Within DD-r2SCANH, C<sub>2</sub>H<sub>8</sub>FN<sub>4</sub>O<sub>4</sub>P (space group Cc) (under uniaxial strain of -2.4% in the [001] direction) is found to have a calculated band gap of 9.26 eV.
Within HSE, AlB<sub>7</sub>P<sub>6</sub>As<sub>2</sub> (space group P3m1) (remark: doubtful: it includes the strain energy of another functional's geometry) is found to have a formation enthalpy of -0.28 eV atom⁻¹.
Within M05-2X, MgAgInTe<sub>3</sub> (space group Cm) (at the lattice parameters of MgAgGaTe<sub>3</sub>) is found to have a calculated band gap of 3.88 eV.
Within r2SCAN+D3(BJ), SrBi<sub>2</sub>O<sub>4</sub> (space group C2/m) (-2% isotropic strain within the (100) plane) (remark: doubtful) is found to have a hole effective mass (harmonic mean over directions) of 1.470 m_0.
Within GGA-PBEsol, MoIr<sub>3</sub>Pt<sub>2</sub> (space group C2/m) (remark: without LO-TO splitting) is found to have a highest Γ-point phonon frequency of 216 1/cm.
MgGa<sub>2</sub>Te<sub>4</sub> (space group Fmm2) was studied in HSE, where its calculated band gap equals 1.36 eV.
Within TASK, BaAg<sub>2</sub>SiS<sub>3</sub>Se (space group Cmm2) is found to have an effective mass of electrons of 0.28 m_0.
HgGeTeO<sub>6</sub> (space group P312) was studied in SCAN, where its atomic volume equals 12.4 Å³ per atom.
Within r²SCAN, InAlB<sub>2</sub>As<sub>4</sub> (space group I-42m) (remark: doubtful) is found to have an effective mass of electrons of 0.22 m_0.
Within GGA-PBEsol, Ta<sub>3</sub>Ir<sub>2</sub>PdGaAlIn (space group Pm) (under uniaxial strain of +0.75% in the [001] direction) is found to have an atomic volume of 16.0 Å³ per atom.
Within GGA-PBEsol, Cd<sub>3</sub>Sn<sub>3</sub>Se<sub>5</sub>Te (space group C2/m) (at the lattice parameters of Pb<sub>3</sub>Sn<sub>3</sub>Se<sub>5</sub>Te) is found to have a calculated band gap of 0.00 eV.
Within mBJ, MgY<sub>2</sub>SiN<sub>4</sub> (space group I-42m) is found to have a hole effective mass (harmonic mean over directions) of 1.820 m_0.
C<sub>3</sub>H<sub>6</sub>N<sub>8</sub> (space group P-1) (+1% isotropic strain within the (001) plane) was studied in HSE06+D3(BJ), where its calculated band gap equals 5.31 eV.
ordered Sn<sub>0.5</sub>Si<sub>0.5</sub>C<sub>3</sub> (space group Amm2) (under uniaxial strain of -2% in the [010] direction) was studied in r2SCAN+rVV10 (remark: doubtful: the cells may differ in a second way, such as a distortion that only some of them made, so their differences needn't come from the stated change), where its E(ε) − E(0) equals 1.202 meV/atom and its σ<sub>uniaxial</sub> (tensile > 0) equals -0.391 GPa.
W<sub>3</sub>BC<sub>3</sub> (space group Imm2) was studied in BEEF-vdW, where its calculated band gap equals 0.00 eV.
C<sub>8</sub>H<sub>4</sub>N<sub>2</sub>Se<sub>2</sub> (space group P2<sub>1</sub>/c) (at the lattice parameters of C<sub>8</sub>H<sub>4</sub>N<sub>2</sub>S<sub>2</sub>) was studied in DD-r2SCANH, where its calculated band gap equals 4.64 eV.
Within MACE-MPA-0 (machine-learned potential), Pb4CdS4Te (space group I4/m) (+1% uniaxial strain along [100]) is found to have an atomic volume of 28.1 Å³ per atom.
Within GGA-PBEsol, Co<sub>2</sub>AuSn<sub>4</sub> (space group R-3m) is found to have an atomic volume of 19.0 Å³ per atom.
Within HSEsol, Sc<sub>2</sub>Rh<sub>4</sub>ZnAl (space group R-3m) (at the lattice parameters of Sc<sub>2</sub>Rh<sub>4</sub>ZnSn) is found to have a density of states within about 0.2 eV of the Fermi energy of 0.257 states/eV per atom.
Nb<sub>4</sub>Co<sub>4</sub>SiGe<sub>3</sub> (space group P-43m) was studied in GGA-PBEsol, where its theoretical density equals 7.972 g cm⁻³, its average nearest-neighbor distance ⟨d<sub>NN</sub>⟩ equals 2.427 Å, its cell parameter a equals 5.623 Å and its mean bond length between the Nb site and its 4 nearest neighbours equals 2.435 Å.
Within GGA-PBEsol, WFeRu6 (space group P4/mmm) (+3.38% shear strain between [001] and [110]) (remark: not the ground state) is found to have an average nearest-neighbor distance ⟨d<sub>NN</sub>⟩ of 2.597 Å, a shortest bond length from Ru to its first coordination sphere of 2.573 Å and a longest Ru bond length in the first coordination shell of 2.755 Å.
CdPb4Te2Se3 (space group Cm) was studied in GGA-PBEsol, where its formation enthalpy equals -0.43 eV atom⁻¹.
Within HSE, Sc<sub>3</sub>O (space group R-3c) (remark: doubtful: it includes the strain energy of another functional's geometry) is found to have a formation enthalpy of -1.52 eV atom⁻¹.
Within vdW-DF-C09, TiAu6Zn (space group P4/mmm) (remark: doubtful: it includes the strain energy of another functional's geometry) is found to have a formation enthalpy of -0.14 eV atom⁻¹.
CsFeSb (space group P4/nmm) was studied in GGA-PBEsol, where its atomic volume equals 36.2 Å³ per atom.
HfZrTi2Pd4Cu4Zn4 (space group I-42m) was studied in PET-OMat-S (machine-learned potential), where its atomic volume equals 15.1 Å³ per atom.
Within GGA-PBEsol, CrS (space group P63/mmc) (+2.4% biaxial strain in the (0001) plane) is found to have an E(ε) − E(0) of 7.414 meV/atom and a mean in-plane stress (negative in compression) of 3.722 GPa.
Hf3TaSiGe (space group Aem2) was studied in GGA-PBEsol, where its formation enthalpy equals -0.69 eV atom⁻¹.
Pt3Ni3Zn2 (space group Pmmm) was studied in SevenNet-0 (machine-learned potential), where its compression modulus equals 198 GPa.
Ag2MgSiO4 (space group I-4) (at 8 GPa) was studied in HSE, where its effective mass of electrons equals 0.40 m_0.
Within AM05, Cd<sub>3</sub>Al<sub>2</sub>Se<sub>6</sub> (space group R3) is found to have a calculated band gap of 1.59 eV.
AlSc2CSn (space group P4/mmm) was studied in PET-OMAD-S (machine-learned potential), where its single-crystal elastic constant C44 equals 78.32 GPa, its Poisson's ratio (Hill) equals 0.226, its longitudinal acoustic velocity (polycrystalline average) equals 6.320 km/s, its isotropic aggregate V<sub>S</sub> equals 3.760 km/s and its Debye temperature (elastic) equals 485.5 K.